DFT results

- CsNpTaO6 (space group Imma): r²SCAN+U average volume per atom 17.2 Å3/atom
- CsSbF6 (space group R-3): r2SCAN magnitude of the Sb quadrupole coupling constant 17.5 MHz, maximum antimony nuclear quadrupole resonance (NQR) frequency 5.25 MHz, electric field gradient Vzz at F 15.3 ×10²¹ V/m², (Vxx − Vyy)/Vzz at the F site 0.06